- β-Si₃N₄(0001) surface with 6.0 NH₂ and 6.0 NH groups per nm², N atom (in F4H2NW; bonded to 2 H and W) of the adsorbed product of the step N-WF5* + NH3 → N-WF4(NH2)* + HF (earlier: WF6 binds at N-H and loses F as HF), adsorbed at an areal density of 0.67/nm²: r2SCAN+rVV10 (remark: the product may have lower forms) bonded N–H distance 1.01 angstrom, bonded N–W distance 1.94 angstrom, z − z(top heavy atom of the adsorbate-free surface) 2.6 angstrom